MgZnBe2Te4 [Pc, #7] / r2SCAN+rVV10 / shear modulus of elasticity 26 GPa / Young's modulus (Y) 67 GPa
VP2O7 [P-1] / r2SCAN+U / shear modulus of elasticity 39 GPa / Young's modulus (Y) 81 GPa
Tm2ZrNi2 [Pnnm] / r2SCAN / shear modulus of elasticity 24 GPa / Young's modulus (Y) 66 GPa
TiNb2B6 [P6/mmm, #191] / r2SCAN / shear modulus of elasticity 236 GPa / Young's modulus (Y) 554 GPa
Mg17Ga12 [I-43m, #217] / r2SCAN / shear modulus of elasticity 20 GPa / Young's modulus (Y) 53 GPa
Li3Ti3V5Co8Si8 [Pmm2, #25] / r2SCAN / shear modulus of elasticity 120 GPa / Young's modulus (Y) 297 GPa
LaNiZn [C2/m] / r2SCAN / shear modulus of elasticity 25 GPa / Young's modulus (Y) 66 GPa
NaMg2GaTe4 [Pmn21, #31] / r2SCAN+rVV10 / shear modulus of elasticity 10 GPa / Young's modulus (Y) 27 GPa
CsY3Al4Te2 [P-6m2, #187] / r2SCAN / shear modulus of elasticity 31 GPa / Young's modulus (Y) 76 GPa
Li6BaCa3P2N8 [P-3m1, #164] / r2SCAN / shear modulus of elasticity 63 GPa / Young's modulus (Y) 149 GPa
Ac3FeAl2O9 [P-3m1, #164] / r2SCAN+U / shear modulus of elasticity 123 GPa / Young's modulus (Y) 304 GPa
RhPt6Ge [I4mm, #107] / r2SCAN / shear modulus of elasticity 44 GPa / Young's modulus (Y) 124 GPa
CaLaPb6 [Fm-3m] / r2SCAN / shear modulus of elasticity 16 GPa / Young's modulus (Y) 44 GPa
Ba8Sc3HfTa4O24 [Pm-3m, #221] / r2SCAN / shear modulus of elasticity 101 GPa / Young's modulus (Y) 253 GPa
Gd2Pd2O7 [Imma, #74] / r2SCAN / shear modulus of elasticity 91 GPa / Young's modulus (Y) 237 GPa
W3ZnC2N2 [P63/mmc, #194] / r2SCAN / shear modulus of elasticity 164 GPa / Young's modulus (Y) 422 GPa